Computed values

NbZrW2C4 in P-1 by PBEsol → E_form -0.3 eV per atom
orthorhombic V₂C in Pnma, #62 by LDA (remark: doubtful: it includes the strain energy of another functional's geometry) → E_form -0.5 eV per atom; vs observed: V2C (phase not stated): formation enthalpy -35.4 kcal/mol, or -0.512 eV/atom (298 K)
monoclinic ordered MoTe₁.₂₅S₀.₇₅ in Cm, #8 by HSE06 (remark: doubtful: it includes the strain energy of another functional's geometry) → E_form -0.5 eV per atom
orthorhombic C₃S₂ in Cmce, #64 by r²SCAN+D3(BJ) → E_form 0.5 eV per atom
rhombohedral Pb₂Zn₃STe₄ in R3m, #160 by r2SCAN → E_form -0.4 eV per atom
NbCo2Si in Fm-3m by RPA@PBEsol (remark: doubtful: it includes the strain energy of another functional's geometry) → E_form -0.3 eV per atom
tetragonal RuCu₃Ga₅ in I-4m2, #119 by r2SCAN → E_form 0.0 eV per atom
orthorhombic SiSSe in Ima2, #46 by PBEsol+D3 → E_form -0.6 eV per atom